Calculated properties

Within RPBE//r2SCAN+rVV10, the reaction O-InMe2* + tBuOH → O-InMe(OtBu)* + CH4 (co-reactant's ligand exchange; following O-H* + InMe3 → O-InMe2* + CH4; the grafted In is bonded to one O and one OH of the surface) on α-cristobalite SiO2(101) with a single-silanol surface concentration of 4.9 × 10¹⁴ cm⁻² (simulation cell of area 1.63 nm²) (remark: r2SCAN+rVV10 missed its lab check on barriers) is found to have an activation barrier (from the adsorbed state) of 1.35 eV, a transition-state energy (relative to the separated reactants) of 1.12 eV and a reverse barrier (from the adsorbed products) of 1.70 eV.

Within r2SCAN+rVV10, the reaction O-H* + In(acac)3 → O-In(acac)2* + Hacac (first ligand exchange) on hydroxylated β-Ga2O3(010), with 5.8 terminal OH and 5.8 bridging OH per nm² (1.37 nm² cell) (remark: this method missed its lab check on barriers; crowded by its periodic images; the saddle may be that of another motion) is found to have an activation barrier (from the adsorbed state) of 0.65 eV, a transition-state energy (relative to the separated reactants) of -1.41 eV and a reverse barrier (from the adsorbed state) of 0.95 eV.

The reaction Ca-O + NH3 → Ca-NH2 + H-O of one molecule with one Ca-O bond in CaMgSi2O6 in non-crystalline form (representative site with a 2.36 Å Ca–O bond, target Ca bound to 6 O, leaving O bound to 1 Si, 1 Mg and 1 Ca inclined at 104° and 129° to the bond) was studied in r2SCAN on r2SCAN+rVV10 geometries (remark: barely checked against measurements; a learned potential made the glass; other bonds change too; probably about 0.2 eV too low, to judge by coupled cluster on molecules; the search is unsure in glasses with a metal; includes the molecule's move from another atom, where it may react more easily; the attacked bond doesn't fully break), where its activation barrier (from the molecule's lowest state beside the bond) equals 2.43 eV.

Within HSE06-D3(BJ)//r2SCAN+rVV10, the reaction O-Zr(NEtMe)3* + H2O → O-Zr(NEtMe)2(OH)* + HNEtMe (co-reactant's ligand exchange; following O-H* + Zr(NEtMe)4 → O-Zr(NEtMe)3* + HNEtMe; the grafted Zr is bonded to one O and one OH of the surface) on amorphous Ta2O5 with 4.7 OH per nm² (1.27 nm² cell) (remark: r2SCAN+rVV10 missed its lab check on barriers; a barrierless path may exist; a higher saddle may lie on the way; a lower path may exist; one patch of a glass that a learned potential made; other bonds change too; the saddle covers only a later part of the step) is found to have an activation barrier (from the start of the path) of 0.01 eV and a transition-state energy (relative to the separated reactants) of -1.03 eV.

Within HSE06-D3(BJ)//r2SCAN+rVV10, the reaction B(C2H5)3(g) → B(C2H5)2* + C2H5* (dissociative adsorption; B(C2H5)2 goes to the N atom and C2H5 to the Ga atom) at two top atoms that face each other across a trough (bare Ga and bare N) on unpassivated clean GaN(10-10) surface (surface supercell of 1.32 nm²) (remark: r2SCAN+rVV10 missed its lab check on barriers) is found to have an activation barrier (from the adsorbed state) of 0.55 eV, a transition-state energy (relative to the separated reactants) of -1.24 eV, a reverse barrier of 0.81 eV and an overall barrier (largest rise from any state to a later one) of 0.55 eV.

The etch step CH2F2(g) → CH2F (on 1 Ge) + F (on 1 Si) (CH2F2 breaking its C-F bond) on bare Si0.5Ge0.5(100), with buckled dimers (p(2×2)) (1.22 nm² cell) was studied in HSE06-D3(BJ)//r2SCAN+rVV10 (remark: not checked against measurements; one random arrangement of the alloy), where its activation barrier (from the adsorbed state) equals 0.47 eV, its transition-state energy (relative to the separated reactants) equals 0.21 eV, its reverse barrier equals 2.57 eV and its overall barrier (largest rise from any state to a later one) equals 0.47 eV.

Within RPBE//r2SCAN+rVV10, the etch step (*Ge)(*GeF)2GeF + HF(g) → (*GeF)2GeF2 + *GeH (HF breaking the Ge-Ge back bond) on slab of Ge(110) whose top-layer atoms are each capped with one F (in-plane cell area of 1.36 nm²) (remark: r2SCAN+rVV10 missed its lab check on barriers) is found to have an activation barrier (from the adsorbed state) of 1.13 eV, a transition-state energy (relative to the separated reactants) of 1.16 eV, a reverse barrier of 0.92 eV and an overall barrier (largest rise from any state to a later one) of 1.16 eV.

Within r2SCAN+rVV10, the reaction O-H* + (O)2InMe* → (O)3In* + CH4 (later ligand exchange; following O-H* + InMe3 → O-InMe2* + CH4 and then O-H* + O-InMe2* → (O)2InMe* + CH4; the grafted In is bonded to two O and one OH of the surface) on hydroxylated α-Al2O3(0001), with 15.3 bridging OH per nm² (1.37 nm² cell) (remark: this method missed its lab check on barriers) is found to have an activation barrier (from the start of the path) of 2.06 eV and a reverse barrier (from the adsorbed products) of 0.89 eV.